Simulation summary

* vacuum-separated ZrO₂ (001) slab containing 6 cation planes and constructed from the non-centrosymmetric orthorhombic structure (space group Pca2_1), polar axis [001], 1×2 slab with 2 OH⁻ added to the positively poled face and 2 H⁺ to the negatively poled face, 1 Zr replaced by Ca and 1 O removed per 53 Å² cell, Ca in the outermost cation layer of the positively poled face: LDA on r²SCAN+rVV10 geometries (remark: the same calculation in r2SCAN+rVV10 missed its lab check; the doped film is only metastable; includes a rearrangement of a face with the dopants in the middle) E_seg(Ca) vs. slab center, negative means segregation is favored -0.427 eV per Ca
* free-standing HfO₂ slab (parent phase: monoclinic P21/c, orientation: (001), cation layers: 6), dopants in the second cation layer: 1 Ca for Hf and 1 O vacancy in a bare 2×1 cell of 53 Å²: one-shot HSE06 on r²SCAN+rVV10 orbitals and geometries (remark: the same calculation in r2SCAN+rVV10 missed its lab check; includes a lasting rearrangement of the host; includes a move of the O vacancy to the surface) E_seg(Ca) vs. slab center, negative means segregation is favored -0.823 eV per Ca